First-principles data

r2SCAN run on Nb1 Pd1 Ta2 in P4/mmm, No. 123 finished: mean atomic volume = 17.1 Å3/atom
PBEsol run on Al1 As2 Ga2 P1 in I-4m2, No. 119 finished: softest optical mode frequency at q = 0 (negative if unstable) = 79.24 1/cm
r2SCAN+D3(BJ)-ATM run on YIn4P5 in I-4m2 finished: mean atomic volume = 26.6 Å3/atom
PBEsol run on Al2 Mg2 Sr1 in I4/mmm, No. 139, constrained to the SrMg₂In₂ lattice finished: calculated bandgap energy = 0.00 eV
rVV10 run on In6Te3SeS2 in P1 finished: conduction-band effective mass = 0.18 mₑ
HSE06+D3 run on Br6 Ga2 Pb1 in R3, No. 146, under biaxial strain of -1.5% in the (0001) plane (remark: without LO-TO splitting) finished: maximum zone-center phonon frequency (no LO-TO splitting) = 314 1/cm
DSH run on NaLi3Be2S4 in Cm, at 8 GPa finished: calculated direct band gap = 5.989 eV
vdW-DF-cx run on Ge2 P6 Si1 Zn3 in C2, No. 5 finished: hole eff. mass (directional harmonic avg.) = 0.198 mₑ
r2SCAN run on Mg1 Pd3 Sc2 in P4/mmm, No. 123 finished: mean atomic volume = 17.2 Å3/atom
r2SCAN+rVV10+SOC run on In1 Mg1 Sc2 in Cmcm, No. 63 finished: E_form = -0.38 eV atom⁻¹
LDA run on Ag1 Mg1 Sn1 in I4mm, No. 107 finished: mean atomic volume = 20.1 Å3/atom
MS0 run on Al1 Ca2 O6 Ta1 in R-3, No. 148 finished: conduction-band effective mass = 1.28 mₑ